Computed values

Within DFT-r2SCAN, Rh3Ca2P (#166) is found to have a theoretical band gap of 0.00 eV.